Relaxed structures from a DFT study of Ca on Ga's site next to a vacancy of O in Ga2O3 (C2/m)

They can include metastable forms and reference structures, such as a clean host or a free molecule. Learned potentials proposed many of the starting structures, and made any amorphous part.

A periodic cell (CaGa67O101, charge +2, net moment 1 μB), relaxed in HSE06:
169
Lattice="-3.3507 -4.5598 -11.2842 -1.3888 -12.1593 5.641 -10.8679 6.0797 -5.6454" pbc="T T T"
Ga -13.503 1.537 -15.29
O -13.061 -1.474 -13.537
O -13.04 1.554 -13.517
O -13.079 -4.56 -13.447
Ga -10.122 -3.018 -13.026
Ga -10.187 0.001 -12.961
O -9.184 -1.503 -12.667
O -9.229 -4.555 -12.575
Ga -13.43 -2.96 -12.424
Ga -13.395 0.04 -12.363
Ga -13.443 -6.084 -12.294
O -11.512 -2.972 -11.758
O -11.523 0.008 -11.659
O -11.467 -6.088 -11.567
O -5.403 -4.548 -11.618
O -7.46 -6.07 -10.908
O -7.479 -3.063 -10.895
O -13.554 -1.547 -10.942
O -13.483 -7.534 -10.847
O -13.489 -4.661 -10.813
Ga -11.577 -7.826 -10.532
Ga -11.607 -4.359 -10.526
Ga -11.678 1.559 -10.255
Ga -11.689 -10.705 -10.245
Ga -5.552 -6.068 -10.225
Ga -5.563 -3.036 -10.223
Ga -11.696 -1.44 -10.246
O -9.818 -7.584 -9.889
O -3.637 -6.052 -9.927
O -9.795 -1.53 -9.923
O -9.776 1.509 -9.926
O -9.89 -4.605 -9.758
Ga -8.784 -9.127 -9.619
Ga -8.771 -6.089 -9.616
Ga -8.814 -3.049 -9.61
Ga -8.787 -0.01 -9.633
O -12.051 -12.179 -9.093
O -11.986 -9.1 -9.136
O -5.886 -7.588 -9.08
O -5.886 -4.548 -9.066
O -11.999 -3.06 -9.12
O -5.906 -1.519 -9.076
O -12.044 0.035 -9.082
O -12.038 3.061 -9.085
O -8.307 -12.16 -7.86
O -8.305 -9.122 -7.863
O -8.326 -6.063 -7.855
O -8.339 -0.015 -7.855
O -8.381 -3.056 -7.838
Ca -12.093 -6.166 -7.713
Ga -5.449 -13.675 -7.291
Ga -5.444 -10.633 -7.302
Ga -11.51 -9.123 -7.317
Ga -5.448 -7.584 -7.303
Ga -5.376 -4.54 -7.311
Ga -11.639 -2.934 -7.325
Ga -5.438 -1.518 -7.308
Ga -11.575 0.049 -7.307
Ga -11.574 3.061 -7.311
O -10.586 -7.591 -7.086
O -4.462 -12.157 -6.981
O -10.565 -10.661 -7.047
O -4.452 -9.111 -7
O -4.429 -6.078 -7.018
O -10.61 -4.505 -6.996
O -4.395 -3.006 -7.046
O -10.597 -1.48 -7.026
O -10.578 1.548 -7.017
O -10.57 4.563 -7.002
Ga -8.67 -13.664 -6.686
Ga -8.658 -10.64 -6.703
Ga -8.735 -7.603 -6.713
Ga -8.576 -4.571 -6.666
Ga -2.49 -3.015 -6.692
Ga -8.683 -1.517 -6.683
Ga -8.668 1.516 -6.713
O -6.791 -13.696 -5.998
O -6.778 -10.645 -6.005
O -12.891 -9.118 -6.029
O -6.785 -7.6 -6.014
O -6.728 -4.548 -6.023
O -6.776 -1.529 -6.011
O -6.781 1.508 -6.025
O -13.023 -6.062 -5.829
O -8.834 -12.17 -5.288
O -8.833 -9.127 -5.3
O -8.812 -6.066 -5.318
O -2.693 -4.556 -5.298
O -8.815 -3.042 -5.284
O -2.743 -1.546 -5.275
O -8.834 -0.012 -5.279
O -8.826 3.039 -5.312
Ga -6.949 -12.162 -4.597
Ga -6.946 -9.126 -4.616
Ga -13.078 -7.562 -4.565
Ga -6.916 -6.113 -4.626
Ga -6.924 -3.045 -4.611
Ga -6.946 -0.014 -4.624
Ga -6.953 3.03 -4.632
O -11.123 -4.545 -4.423
O -5.013 -15.177 -4.268
O -5.028 -12.165 -4.255
O -5.014 -9.14 -4.264
O -11.166 -7.615 -4.282
O -5.008 -6.097 -4.275
O -5.031 -3.058 -4.26
O -11.147 -1.517 -4.258
O -5.044 -0.006 -4.258
O -11.151 1.524 -4.256
Ga -10.183 -6.097 -4.066
Ga -4.032 -13.673 -3.958
Ga -10.173 -9.131 -4.006
Ga -4.027 -7.617 -3.985
Ga -4.021 -4.572 -3.991
Ga -10.154 -3.031 -3.983
Ga -4.062 -1.533 -3.961
Ga -10.164 0.004 -3.966
Ga -10.175 3.062 -4.03
Ga -4.048 -10.649 -3.939
O -7.286 -10.644 -3.452
O -7.275 -7.612 -3.453
O -7.275 -4.582 -3.487
O -7.29 1.509 -3.476
O -7.285 -1.529 -3.432
O -9.742 -6.105 -2.281
O -3.419 -13.587 -2.212
O -3.446 -10.703 -2.192
O -9.702 -9.137 -2.235
O -3.539 -7.628 -2.213
O -3.595 -4.565 -2.205
O -9.731 -3.04 -2.187
O -3.632 -1.518 -2.182
O -3.635 1.521 -2.187
Ga -6.746 -4.607 -1.756
Ga -6.838 -10.643 -1.681
Ga -6.811 -7.627 -1.683
Ga -6.797 -1.532 -1.679
O -5.833 -12.156 -1.389
O -5.811 -9.145 -1.406
O -5.803 -6.12 -1.393
O -11.957 -4.547 -1.364
O -5.853 -3.062 -1.342
Ga -10.048 -7.622 -1.101
Ga -3.903 -6.097 -1.052
Ga -10.065 -4.626 -1.139
Ga -3.919 -9.123 -1.03
Ga -3.92 -3.052 -1.038
Ga -3.932 0.005 -1.027
Ga -3.989 -12.146 -0.912
O -8.149 -4.642 -0.501
O -2.047 -9.106 -0.358
O -8.166 -7.611 -0.393
O -2.038 -6.065 -0.356
O -2.043 -3.026 -0.36
O -10.2 -6.059 0.324
O -4.144 -10.591 0.38
O -4.084 -7.595 0.363
O -4.099 -4.545 0.368
Ga -2.23 -10.662 1.087
Ga -2.197 -7.595 1.059
Ga -2.201 -4.552 1.053
O -6.43 -6.078 1.346
O -6.443 -9.103 1.364
Ga -5.475 -10.626 1.679
Ga -5.432 -7.595 1.655
O -2.515 -9.126 2.211
O -2.531 -6.076 2.208
O -2.571 -12.145 2.289
Ga -2.085 -12.157 4.035

A periodic cell (CaGa67O101, charge +2, net moment 1 μB), relaxed in HSE06:
169
Lattice="-3.3507 -4.5598 -11.2842 -1.3888 -12.1593 5.641 -10.8679 6.0797 -5.6454" pbc="T T T"
Ga -13.509 1.504 -15.274
O -13.026 -4.585 -13.496
O -13.052 -1.529 -13.501
O -13.028 1.525 -13.509
Ga -10.17 -3.062 -12.932
Ga -10.159 -0.013 -12.943
O -9.184 -4.597 -12.648
O -9.184 -1.538 -12.631
Ga -13.359 0.003 -12.35
Ga -13.398 -6.084 -12.333
Ga -13.377 -3.053 -12.35
O -11.503 -6.114 -11.624
O -5.392 -4.582 -11.648
O -11.522 -3.046 -11.649
O -11.496 -0.001 -11.649
O -7.416 -6.113 -11.016
O -13.57 -7.652 -10.938
O -13.575 -4.58 -10.941
O -7.45 -3.081 -10.908
O -13.567 -1.517 -10.937
Ga -5.539 -6.114 -10.251
Ga -11.707 -10.679 -10.207
Ga -11.744 -7.57 -10.173
Ga -11.72 -4.53 -10.244
Ga -5.564 -3.078 -10.239
Ga -11.698 -1.512 -10.233
Ga -11.687 1.53 -10.228
O -9.812 -4.527 -9.953
O -3.638 -6.095 -9.908
Ga -8.823 -6.037 -9.884
O -9.796 -1.533 -9.89
O -9.766 1.515 -9.926
O -9.783 -10.607 -9.815
O -9.749 -7.6 -9.726
Ga -8.786 -3.035 -9.593
Ga -8.846 -0.017 -9.544
O -12.039 -12.175 -9.067
O -12.093 -9.142 -9.106
O -12.093 -6.038 -9.096
O -5.934 -4.617 -9.08
O -12.054 -3.026 -9.077
O -5.879 -1.574 -9.055
O -12.014 0.012 -9.075
O -11.994 3.057 -9.07
O -5.969 -7.616 -9.041
O -8.249 -5.758 -8.093
O -8.358 -12.165 -7.774
O -8.352 -2.976 -7.818
O -8.309 0.028 -7.811
Ga -5.481 -13.67 -7.309
Ga -5.428 -10.661 -7.316
Ga -11.661 -9.139 -7.329
Ga -5.315 -7.611 -7.299
Ga -11.664 -6.052 -7.314
Ga -5.407 -4.561 -7.322
Ga -11.573 -3.025 -7.31
Ga -5.433 -1.527 -7.283
Ga -11.56 0.02 -7.299
Ga -11.518 3.05 -7.302
O -10.55 -10.616 -7.051
O -10.775 -7.596 -7.084
O -10.576 -4.57 -7.065
O -4.446 -12.179 -7.026
O -4.403 -9.164 -7.041
Ca -8.656 -7.706 -6.957
O -4.397 -6.062 -7.036
O -4.437 -3.044 -7.014
O -10.591 -1.504 -6.997
O -10.553 1.526 -7.006
O -10.548 4.581 -7.015
Ga -8.673 -13.758 -6.673
Ga -2.532 -3.042 -6.689
Ga -8.684 -1.466 -6.662
Ga -8.645 1.553 -6.668
Ga -8.704 -4.428 -6.59
Ga -8.762 -10.877 -6.412
O -6.821 -10.619 -6.074
O -6.772 -4.548 -6.063
O -6.795 -13.689 -5.986
O -12.926 -9.14 -5.981
O -6.638 -7.628 -5.999
O -12.942 -6.047 -5.98
O -6.773 -1.51 -5.989
O -6.761 1.538 -5.994
O -8.823 -9.28 -5.296
O -8.82 -5.983 -5.343
O -2.69 -4.566 -5.302
O -8.847 -2.981 -5.257
O -2.698 -1.521 -5.295
O -8.822 0.015 -5.255
O -8.811 3.052 -5.285
O -8.845 -12.274 -5.164
Ga -6.937 -6.117 -4.701
Ga -6.914 -9.133 -4.618
Ga -13.051 -7.59 -4.598
Ga -6.918 -3.005 -4.647
Ga -6.936 0.01 -4.574
Ga -6.915 3.038 -4.591
Ga -6.914 -12.221 -4.529
O -5.042 -15.231 -4.274
O -5.013 -12.185 -4.291
O -5.015 -9.145 -4.279
O -11.115 -7.579 -4.281
O -5.045 -6.083 -4.266
O -11.162 -4.544 -4.272
O -5.032 -3.042 -4.264
O -5.028 0.015 -4.271
O -11.177 1.524 -4.256
O -11.18 -1.509 -4.239
Ga -4.049 -13.713 -3.973
Ga -4.03 -10.659 -3.974
Ga -10.165 -9.122 -3.992
Ga -4.05 -7.609 -4.007
Ga -10.129 -6.048 -4.013
Ga -4.04 -4.571 -4.04
Ga -10.19 -3.025 -3.95
Ga -4.042 -1.51 -4.022
Ga -10.179 0.007 -3.974
Ga -10.151 3.028 -3.992
O -7.323 -4.556 -3.566
O -7.24 -10.663 -3.455
O -7.298 -7.595 -3.465
O -7.257 -1.539 -3.427
O -7.26 1.524 -3.425
O -3.542 -4.576 -2.281
O -3.574 -1.536 -2.253
O -3.57 -13.682 -2.208
O -3.592 -10.644 -2.199
O -9.692 -9.106 -2.219
O -3.606 -7.605 -2.222
O -9.663 -6.025 -2.212
O -9.674 -3.071 -2.181
O -3.578 1.497 -2.212
Ga -6.913 -4.562 -1.854
Ga -6.821 -10.631 -1.666
Ga -6.827 -7.582 -1.682
Ga -6.835 -1.55 -1.658
O -5.843 -12.161 -1.38
O -5.848 -9.1 -1.382
O -12.015 -4.554 -1.39
O -5.863 -6.014 -1.333
O -5.855 -3.113 -1.284
Ga -3.841 -3.065 -1.152
Ga -10.024 -7.583 -1.079
Ga -3.876 -6.085 -1.112
Ga -3.911 -0.027 -1.089
Ga -3.943 -12.158 -1.039
Ga -3.939 -9.12 -1.043
Ga -10.157 -4.56 -1.05
O -2.044 -9.106 -0.363
O -8.158 -7.576 -0.365
O -2.037 -6.062 -0.358
O -2.012 -3.05 -0.358
O -7.889 -4.538 -0.246
O -4.114 -4.547 0.231
O -10.205 -6.046 0.328
O -4.108 -10.618 0.358
O -4.101 -7.569 0.358
Ga -5.905 -4.538 0.616
Ga -2.219 -7.593 1.039
Ga -2.218 -10.63 1.051
Ga -2.229 -4.566 1.058
O -6.4 -9.068 1.403
Ga -5.441 -10.612 1.652
Ga -5.393 -7.544 1.708
O -2.551 -12.16 2.201
O -2.581 -9.105 2.202
O -2.604 -6.064 2.208
Ga -2.103 -12.171 3.967

A periodic cell (CaGa67O101, charge +1), relaxed in HSE06:
169
Lattice="-3.3507 -4.5598 -11.2842 -1.3888 -12.1593 5.641 -10.8679 6.0797 -5.6454" pbc="T T T"
Ga -13.505 1.536 -15.283
O -13.074 -4.559 -13.452
O -13.075 -1.476 -13.532
O -13.046 1.546 -13.51
Ga -10.118 -3.019 -13.027
Ga -10.191 -0.004 -12.954
O -9.178 -1.504 -12.67
O -9.213 -4.556 -12.617
Ga -13.429 -2.969 -12.413
Ga -13.411 0.035 -12.354
Ga -13.432 -6.078 -12.286
O -11.511 -2.965 -11.769
O -11.529 0.006 -11.655
O -11.467 -6.078 -11.558
O -5.399 -4.552 -11.619
O -7.453 -6.078 -10.916
O -7.463 -3.05 -10.907
O -13.563 -1.537 -10.942
O -13.479 -7.514 -10.824
O -13.487 -4.627 -10.835
Ga -11.588 -7.821 -10.513
Ga -11.589 -4.337 -10.511
Ga -11.681 1.555 -10.255
Ga -11.687 -10.708 -10.24
Ga -5.551 -6.071 -10.227
Ga -5.557 -3.035 -10.224
Ga -11.699 -1.445 -10.229
O -9.824 -7.579 -9.879
O -3.635 -6.055 -9.93
O -9.828 -4.582 -9.87
O -9.787 -1.521 -9.929
O -9.776 1.511 -9.925
Ga -8.787 -9.123 -9.613
Ga -8.766 -6.08 -9.617
Ga -8.795 -3.035 -9.606
Ga -8.782 -0.004 -9.632
O -12.048 -12.186 -9.088
O -11.989 -9.113 -9.131
O -5.878 -7.595 -9.085
O -5.886 -4.551 -9.075
O -11.987 -3.047 -9.123
O -5.888 -1.513 -9.079
O -12.045 0.038 -9.079
O -12.042 3.053 -9.08
O -8.308 -12.16 -7.857
O -8.292 -9.133 -7.862
O -8.293 -6.084 -7.867
O -8.307 -3.027 -7.852
O -8.323 -0.006 -7.857
Ca -11.945 -6.075 -7.636
Ga -5.439 -13.678 -7.296
Ga -5.442 -10.638 -7.308
Ga -11.528 -9.128 -7.312
Ga -5.451 -7.587 -7.306
Ga -5.435 -4.544 -7.301
Ga -11.523 -3.026 -7.304
Ga -5.437 -1.52 -7.306
Ga -11.571 0.025 -7.306
Ga -11.569 3.05 -7.31
O -10.565 -7.63 -7.066
O -4.453 -12.158 -6.982
O -10.57 -10.665 -7.044
O -4.454 -9.114 -7.005
O -4.451 -6.071 -7.019
O -10.565 -4.526 -7.045
O -4.421 -3.024 -7.038
O -10.577 -1.484 -7.03
O -10.577 1.535 -7.018
O -10.569 4.557 -7.001
Ga -8.662 -13.667 -6.685
Ga -8.661 -10.641 -6.698
Ga -8.72 -7.604 -6.714
Ga -8.716 -4.568 -6.713
Ga -2.509 -3.023 -6.686
Ga -8.672 -1.52 -6.692
Ga -8.665 1.512 -6.711
O -6.78 -13.691 -6
O -6.771 -10.649 -6.006
O -12.902 -9.13 -6.022
O -6.785 -7.611 -6.013
O -6.788 -4.554 -6.023
O -6.771 -1.517 -6.005
O -6.771 1.513 -6.026
O -13.025 -6.073 -5.81
O -8.827 -12.168 -5.286
O -8.827 -9.142 -5.291
O -8.828 -6.09 -5.308
O -2.705 -4.561 -5.292
O -8.83 -3.021 -5.272
O -2.752 -1.559 -5.269
O -8.828 0 -5.281
O -8.824 3.039 -5.309
Ga -6.936 -12.159 -4.6
Ga -6.943 -9.127 -4.612
Ga -13.092 -7.563 -4.554
Ga -6.947 -6.1 -4.64
Ga -6.953 -3.055 -4.625
Ga -6.943 -0.015 -4.621
Ga -6.943 3.027 -4.633
O -5.01 -15.176 -4.258
O -5.015 -12.159 -4.257
O -5.011 -9.141 -4.267
O -11.178 -7.618 -4.266
O -5.028 -6.092 -4.279
O -5.052 -3.06 -4.259
O -5.04 -0.001 -4.261
O -11.147 1.521 -4.261
O -11.16 -4.551 -4.222
O -11.147 -1.517 -4.249
Ga -10.192 -6.095 -4.054
Ga -10.174 -9.128 -4.006
Ga -4.039 -7.608 -3.988
Ga -4.04 -4.571 -3.991
Ga -10.16 -3.037 -3.968
Ga -4.075 -1.537 -3.963
Ga -10.158 0.001 -3.97
Ga -10.174 3.058 -4.027
Ga -4.029 -13.671 -3.944
Ga -4.032 -10.644 -3.944
O -7.268 -7.613 -3.451
O -7.295 -4.581 -3.477
O -7.289 1.512 -3.477
O -7.273 -10.645 -3.447
O -7.287 -1.529 -3.431
O -9.721 -6.123 -2.265
O -3.444 -13.609 -2.195
O -3.439 -10.704 -2.197
O -9.703 -9.14 -2.232
O -3.556 -7.617 -2.218
O -3.608 -4.564 -2.206
O -9.715 -3.033 -2.166
O -3.633 -1.524 -2.186
O -3.625 1.522 -2.191
Ga -6.756 -4.604 -1.751
Ga -6.821 -10.644 -1.676
Ga -6.802 -7.631 -1.683
Ga -6.803 -1.529 -1.676
O -5.823 -12.162 -1.385
O -5.796 -9.144 -1.404
O -5.811 -6.115 -1.386
O -11.956 -4.551 -1.332
O -5.86 -3.061 -1.336
Ga -10.045 -7.629 -1.093
Ga -3.907 -6.097 -1.051
Ga -10.061 -4.634 -1.149
Ga -3.885 -9.126 -1.039
Ga -3.923 -3.051 -1.036
Ga -3.927 0.004 -1.033
Ga -3.965 -12.155 -0.924
O -8.152 -4.638 -0.487
O -2.023 -9.103 -0.362
O -8.156 -7.617 -0.387
O -2.039 -6.063 -0.36
O -2.041 -3.034 -0.363
O -10.199 -6.065 0.332
O -4.133 -10.591 0.372
O -4.08 -7.592 0.359
O -4.103 -4.544 0.37
Ga -2.189 -7.608 1.044
Ga -2.199 -4.559 1.049
Ga -2.211 -10.661 1.094
O -6.433 -9.104 1.368
O -6.427 -6.079 1.351
Ga -5.456 -10.627 1.673
Ga -5.422 -7.595 1.655
O -2.539 -9.119 2.217
O -2.527 -6.083 2.201
O -2.6 -12.15 2.301
Ga -2.08 -12.16 4.035

A periodic cell (CaGa67O101, net moment 1 μB), relaxed in HSE06:
169
Lattice="-3.3507 -4.5598 -11.2842 -1.3888 -12.1593 5.641 -10.8679 6.0797 -5.6454" pbc="T T T"
Ga -13.519 1.509 -15.278
O -13.046 -4.57 -13.509
O -13.066 -1.521 -13.506
O -13.047 1.524 -13.506
Ga -10.176 -3.048 -12.957
Ga -10.178 -0.007 -12.968
O -9.178 -4.564 -12.684
O -9.19 -1.525 -12.657
Ga -13.398 -6.087 -12.352
Ga -13.392 -3.049 -12.354
Ga -13.394 0.006 -12.347
O -11.511 -6.092 -11.669
O -5.383 -4.558 -11.661
O -11.525 -3.033 -11.671
O -11.513 0 -11.666
O -13.568 -7.604 -10.951
O -7.43 -6.08 -10.959
O -13.569 -4.56 -10.953
O -7.44 -3.054 -10.923
O -13.577 -1.515 -10.942
Ga -11.696 -10.648 -10.275
Ga -11.687 -7.596 -10.25
Ga -11.697 -4.545 -10.267
Ga -11.701 -1.518 -10.25
Ga -5.558 -6.09 -10.233
Ga -5.533 -3.053 -10.249
Ga -11.701 1.523 -10.244
O -9.8 -4.523 -9.984
O -9.763 -7.582 -9.862
O -3.643 -6.091 -9.921
O -9.796 -1.528 -9.919
O -9.782 1.506 -9.936
Ga -8.762 -9.128 -9.669
Ga -8.782 -6.018 -9.681
Ga -8.789 -3.036 -9.623
Ga -8.834 -0.018 -9.577
O -12.025 -12.162 -9.097
O -12.079 -9.145 -9.138
O -5.918 -7.619 -9.054
O -12.078 -6.054 -9.135
O -5.847 -4.557 -9.103
O -12.053 -3.031 -9.095
O -5.871 -1.543 -9.075
O -12.03 0.004 -9.091
O -12.011 3.049 -9.087
O -8.203 -5.829 -7.99
O -8.338 -2.979 -7.854
O -8.368 -12.166 -7.807
O -8.327 0.015 -7.832
Ga -11.681 -9.139 -7.355
Ga -5.431 -10.653 -7.323
Ga -5.362 -7.601 -7.288
Ga -11.66 -6.05 -7.35
Ga -5.453 -4.56 -7.318
Ga -11.581 -3.031 -7.321
Ga -5.44 -1.527 -7.295
Ga -11.581 0.006 -7.313
Ga -11.567 3.043 -7.311
O -10.573 -10.616 -7.066
O -10.797 -7.604 -7.105
O -10.608 -4.561 -7.051
O -4.447 -12.166 -7.03
O -4.42 -9.151 -7.04
O -4.424 -6.058 -7.037
O -4.45 -3.044 -7.021
O -10.594 -1.51 -7.023
O -10.584 1.52 -7.025
O -10.577 4.558 -7.03
Ca -8.671 -7.616 -6.841
Ga -8.669 -13.742 -6.683
Ga -8.672 -4.522 -6.711
Ga -2.558 -3.045 -6.687
Ga -8.68 -1.502 -6.675
Ga -8.671 1.532 -6.683
Ga -8.754 -10.83 -6.478
O -6.809 -10.641 -6.065
O -6.777 -13.678 -6.006
O -12.944 -9.151 -5.997
O -12.943 -6.055 -5.996
O -6.76 -4.525 -6.005
O -6.777 -1.504 -6.005
O -6.773 1.526 -6.013
O -6.622 -7.636 -5.94
O -8.825 -9.3 -5.273
O -8.807 -5.948 -5.256
O -2.712 -4.568 -5.287
O -8.839 -3.007 -5.292
O -2.704 -1.519 -5.288
O -8.834 0.011 -5.281
O -8.83 3.035 -5.293
O -8.845 -12.249 -5.21
Ga -6.904 -12.197 -4.564
Ga -6.911 -9.124 -4.616
Ga -13.058 -7.594 -4.612
Ga -6.946 -6.079 -4.613
Ga -6.939 -3.041 -4.608
Ga -6.939 -0.001 -4.602
Ga -6.938 3.039 -4.61
O -5.01 -15.201 -4.286
O -5.002 -12.171 -4.286
O -5.007 -9.144 -4.258
O -11.128 -7.597 -4.309
O -5.033 -6.08 -4.257
O -11.179 -4.548 -4.28
O -5.026 -3.031 -4.273
O -11.177 -1.513 -4.274
O -5.029 0.005 -4.278
O -11.166 1.517 -4.277
Ga -4.015 -13.692 -3.984
Ga -4.012 -10.652 -3.98
Ga -10.176 -9.136 -3.994
Ga -4.048 -7.603 -3.993
Ga -10.159 -6.055 -4.007
Ga -4.054 -4.559 -3.993
Ga -10.182 -3.035 -4.001
Ga -4.039 -1.515 -3.992
Ga -10.176 -0.003 -3.99
Ga -10.168 3.034 -3.996
O -7.237 -10.662 -3.457
O -7.315 -7.615 -3.453
O -7.257 -4.548 -3.441
O -7.279 -1.52 -3.45
O -7.277 1.522 -3.448
O -3.572 -13.684 -2.206
O -3.579 -10.648 -2.201
O -9.721 -9.123 -2.22
O -3.59 -7.603 -2.212
O -9.719 -6.076 -2.224
O -3.572 -4.56 -2.225
O -9.715 -3.042 -2.229
O -3.567 -1.526 -2.225
O -3.578 1.504 -2.216
Ga -6.822 -10.641 -1.671
Ga -6.833 -7.6 -1.685
Ga -6.818 -4.557 -1.674
Ga -6.822 -1.524 -1.68
O -5.839 -12.164 -1.38
O -5.844 -9.117 -1.38
O -5.841 -6.084 -1.382
O -11.967 -4.559 -1.389
O -5.833 -3.038 -1.36
Ga -3.935 -9.119 -1.051
Ga -10.058 -7.595 -1.073
Ga -3.929 -6.082 -1.07
Ga -10.054 -4.559 -1.069
Ga -3.916 -3.041 -1.074
Ga -3.915 -0.02 -1.061
Ga -3.94 -12.163 -1.041
O -2.051 -9.108 -0.368
O -8.17 -7.602 -0.381
O -2.047 -6.078 -0.367
O -8.161 -4.558 -0.38
O -2.033 -3.04 -0.358
O -10.229 -6.096 0.333
O -4.084 -4.557 0.312
O -4.107 -10.625 0.358
O -4.103 -7.592 0.367
Ga -2.217 -10.634 1.043
Ga -2.218 -7.599 1.034
Ga -2.205 -4.559 1.035
O -6.419 -9.106 1.382
O -6.429 -6.075 1.358
Ga -5.44 -10.632 1.653
Ga -5.431 -7.585 1.68
O -2.541 -12.163 2.197
O -2.568 -9.112 2.204
O -2.58 -6.07 2.198
Ga -2.082 -12.16 3.968
Ga -2.086 -9.123 3.972

A periodic cell (CaGa67O101, charge -1), relaxed in HSE06:
169
Lattice="-3.3507 -4.5598 -11.2842 -1.3888 -12.1593 5.641 -10.8679 6.0797 -5.6454" pbc="T T T"
Ga -13.508 1.519 -15.264
O -13.047 -4.573 -13.503
O -13.067 -1.518 -13.497
O -13.053 1.529 -13.486
Ga -10.178 -3.052 -12.961
Ga -10.192 -0.015 -12.963
O -9.18 -4.563 -12.68
O -9.2 -1.531 -12.665
Ga -13.384 -6.096 -12.337
Ga -13.388 -3.048 -12.344
Ga -13.399 0.006 -12.329
O -11.502 -6.091 -11.661
O -11.522 -3.036 -11.666
O -11.525 -0.008 -11.652
O -5.38 -4.553 -11.649
O -13.554 -7.602 -10.939
O -7.43 -6.074 -10.933
O -13.566 -4.56 -10.941
O -7.438 -3.046 -10.919
O -13.576 -1.518 -10.927
Ga -11.678 -10.653 -10.26
Ga -11.689 -4.553 -10.26
Ga -11.637 -7.618 -10.228
Ga -5.554 -6.08 -10.215
Ga -5.529 -3.035 -10.248
Ga -11.689 -1.515 -10.244
Ga -11.698 1.524 -10.232
O -9.793 -4.543 -9.974
O -3.635 -6.08 -9.91
O -9.778 -1.521 -9.926
O -9.789 1.509 -9.919
O -9.738 -7.643 -9.814
Ga -8.798 -6.066 -9.658
Ga -8.79 -3.046 -9.623
Ga -8.787 -0.003 -9.64
Ga -8.692 -9.222 -9.337
O -12.046 -12.178 -9.094
O -12.098 -9.151 -9.125
O -12.068 -6.061 -9.128
O -5.836 -4.54 -9.093
O -12.036 -3.032 -9.092
O -5.881 -1.516 -9.089
O -12.037 0.002 -9.083
O -12.021 3.049 -9.073
O -5.889 -7.602 -9.038
O -8.195 -5.82 -7.977
O -8.35 -12.208 -7.862
O -8.339 -2.979 -7.853
O -8.332 0.016 -7.863
Ga -5.403 -10.654 -7.311
Ga -11.683 -9.147 -7.346
Ga -5.367 -7.596 -7.269
Ga -11.664 -6.052 -7.341
Ga -5.449 -4.552 -7.308
Ga -11.574 -3.034 -7.315
Ga -5.442 -1.513 -7.311
Ga -11.586 0.003 -7.307
Ga -11.58 3.041 -7.297
O -10.816 -7.606 -7.074
O -4.428 -12.176 -7.02
O -10.619 -10.635 -7.046
O -4.411 -9.141 -7.025
O -4.425 -6.051 -7.022
O -10.606 -4.565 -7.041
O -4.453 -3.029 -7.018
O -10.592 -1.511 -7.023
O -10.593 1.519 -7.019
O -10.582 4.554 -7.02
Ca -8.682 -7.595 -6.803
Ga -8.674 -13.705 -6.682
Ga -8.685 -10.68 -6.728
Ga -8.667 -4.517 -6.701
Ga -2.562 -3.037 -6.67
Ga -8.676 -1.494 -6.691
Ga -8.677 1.526 -6.702
O -6.77 -10.65 -6.055
O -6.768 -13.684 -6.01
O -12.952 -9.145 -5.982
O -12.945 -6.05 -5.985
O -6.752 -4.517 -5.992
O -6.776 -1.499 -6.012
O -6.781 1.517 -6.02
O -6.616 -7.618 -5.917
O -8.831 -12.187 -5.297
O -8.807 -9.286 -5.265
O -2.717 -4.563 -5.265
O -8.83 -3.005 -5.289
O -2.707 -1.513 -5.27
O -8.837 0.007 -5.292
O -8.839 3.027 -5.293
O -8.801 -5.923 -5.226
Ga -6.929 -12.163 -4.611
Ga -6.924 -9.121 -4.613
Ga -13.055 -7.598 -4.601
Ga -6.938 -6.072 -4.589
Ga -6.933 -3.044 -4.598
Ga -6.938 -0.004 -4.611
Ga -6.954 3.031 -4.611
O -5.003 -15.192 -4.274
O -5.01 -12.167 -4.279
O -11.128 -7.6 -4.294
O -11.175 -4.55 -4.271
O -5.02 -3.03 -4.261
O -11.159 -1.522 -4.276
O -5.029 -0.002 -4.268
O -11.167 1.518 -4.27
O -5.01 -9.136 -4.243
O -5.024 -6.073 -4.242
Ga -4.007 -13.679 -3.978
Ga -4.021 -10.649 -3.975
Ga -10.161 -9.143 -4.006
Ga -4.044 -7.599 -3.972
Ga -10.159 -6.058 -3.99
Ga -4.047 -4.555 -3.954
Ga -10.169 -3.042 -3.993
Ga -4.035 -1.517 -3.962
Ga -10.176 -0.001 -3.988
Ga -10.173 3.035 -3.988
O -7.242 -10.654 -3.45
O -7.291 1.51 -3.45
O -7.317 -7.609 -3.44
O -7.24 -4.541 -3.415
O -7.278 -1.519 -3.449
O -3.577 -13.675 -2.193
O -3.577 -10.644 -2.195
O -9.728 -9.124 -2.221
O -3.585 -7.591 -2.194
O -9.722 -6.078 -2.209
O -3.582 -4.554 -2.182
O -9.705 -3.048 -2.221
O -3.575 -1.533 -2.193
O -3.584 1.507 -2.204
Ga -6.823 -10.637 -1.671
Ga -6.836 -7.602 -1.676
Ga -6.82 -1.521 -1.678
Ga -6.804 -4.558 -1.638
O -5.84 -12.157 -1.37
O -5.841 -9.117 -1.375
O -5.838 -6.093 -1.385
O -11.96 -4.563 -1.379
O -5.835 -3.029 -1.344
Ga -10.061 -7.6 -1.065
Ga -3.943 -12.156 -1.028
Ga -3.93 -9.111 -1.047
Ga -3.942 -6.069 -1.01
Ga -10.045 -4.56 -1.049
Ga -3.936 -3.053 -1
Ga -3.916 -0.014 -1.045
O -2.044 -9.114 -0.364
O -8.179 -7.617 -0.381
O -2.041 -6.087 -0.354
O -8.165 -4.559 -0.37
O -2.034 -3.036 -0.335
O -10.224 -6.099 0.343
O -4.106 -10.625 0.37
O -4.096 -7.608 0.37
O -4.098 -4.574 0.395
Ga -2.213 -10.637 1.049
Ga -2.204 -7.604 1.041
Ga -2.226 -4.56 1.058
O -6.44 -6.09 1.328
O -6.438 -9.13 1.364
Ga -5.462 -7.598 1.644
Ga -5.441 -10.637 1.666
O -2.538 -12.164 2.208
O -2.547 -9.119 2.207
O -2.526 -6.092 2.209
Ga -2.08 -12.161 3.981
Ga -2.077 -9.125 3.976
